First-principles data

| Formula | Theory | Phonon thermal conductivity at T = 300 K (Slack model) [W/m·K] |
|---|---|---|
| ZnSc2S4 thiospinel | Slack's formula on r2SCAN's elastic constants | 4.1 |